Simulation summary

RPA@r2SCAN predicts that TaTi2Ru [#123] has a ΔHf of -0.34 eV per atom.
optPBE-vdW gives RbSrBiBr6 [#149] (remark: doubtful) a mh* (harmonic average over directions) of 7.111 m₀.